With DFT (PBEsol), we obtain for the (112̄0) surface plane of HfTi₂ (space group P6̄m2, No. 187) (thickness t = 9.3 Å) a specific surface energy of 2.1 J/m2.
Calculations on the (0 1 0) surface plane of HfTi₃N₂ (space group Amm2, No. 38) (thickness t = 10.4 Å) with DFT (PBEsol) yield a specific surface energy of 2.4 J/m2.
With SevenNet-l3i5 (machine-learned potential), we obtain for the (11-20) surface of MoP (space group P-6m2) (9.6 Å film) a specific surface energy of 1.7 J/m2.
With DFT (PBE), we obtain for the (112̄0) surface plane of GeSi₂C₂Sn (space group P3m1, No. 156) (thickness t = 5.2 Å) (remark: doubtful: it includes the strain energy of another functional's geometry) a specific surface energy of 0.9 J/m2.
With DFT (r2SCAN), we obtain for the (1 1 0) surface plane of L10 IrV (space group P4/mmm, No. 123) (thickness t = 9.6 Å) (remark: doubtful: it includes the strain energy of another functional's geometry) a specific surface energy of 3.2 J/m2.
Calculations on the (1 1 0) surface plane of K₂ClBr (space group P4/mmm, No. 123) (thickness t = 6.6 Å) with DFT (PBE) yield a specific surface energy of 0.1 J/m2.
Calculations on the (0 1 0) surface plane of Te₂GeO₆ (space group P2₁/c, No. 14) (thickness t = 6.9 Å) with SevenNet-l3i5 (machine-learned potential) yield a specific surface energy of 0.4 J/m2.
With revPBE, we obtain for the (112̄0) surface plane of TaMoCN (space group P3m1, No. 156) (thickness t = 4.4 Å) (remark: doubtful: it includes the strain energy of another functional's geometry) a specific surface energy of 2.5 J/m2.
Calculations on the (0001) surface of trigonal Te (space group P3121) (6.0 Å film) with MACE-MPA-0 (machine-learned potential) (remark: doubtful) yield a specific surface energy of 0.3 J/m2.
Calculations on the (1 1 0) surface plane of WMo₂ (space group I4/mmm, No. 139) (thickness t = 8.9 Å) with SevenNet-l3i5 (machine-learned potential) yield a specific surface energy of 2.9 J/m2.
With DFT (r2SCAN), we obtain for the (0 1 0) surface plane of TiNbMo₂ (space group Imm2, No. 44) (thickness t = 8.9 Å) a specific surface energy of 2.5 J/m2.
With PET-OMat-S (machine-learned potential), we obtain for the (101̄0) surface plane of molybdenum mononitride (space group P6₃/mmc, No. 194) (thickness t = 12.4 Å) a specific surface energy of 1.7 J/m2.